DFT results

cubic Rb2AgLaCl6 (#225)
functional: PET-MAD-S 1.6 (machine-learned potential)
atomic volume: 32 Å³/atom

C14H14Cl2N2OZn (P-1), at 3 GPa
functional: r²SCANh
calculated energy gap: 2.4 eV

rhombohedral AsSe2 (#166), on the lattice of SbSe2
functional: r²SCAN
density of states within about 0.2 eV of the Fermi energy: 0.704 states/eV per atom

rhombohedral PtPd2Ge4 (#166)
functional: MACE-MPA-0 (machine-learned potential)
Hill-averaged shear modulus G_H: 18.74 GPa
Hill-averaged Young's modulus: 52.96 GPa
elastic stiffness c11: 111.3 GPa
elastic stiffness c12: 95.63 GPa
elastic stiffness c13: 80.96 GPa
elastic stiffness c33: 197.4 GPa

MgPb3S2Se2 (R-3m)
functional: rVV10
calculated energy gap: 0.2 eV

orthorhombic ZrRu3N4 (#65), at 12 GPa
functional: rev-vdW-DF2
density of states within about 0.2 eV of the Fermi energy: 0.900 states/eV per atom

monoclinic Cd3Zn3S4Se2 (#12)
functional: HSE
calculated smallest direct gap: 1.135 eV

Ti9Cd3CN2 (P-3m1)
functional: HSE
remark: doubtful: it includes the strain energy of another functional's geometry
E_form: -0.7 eV/atom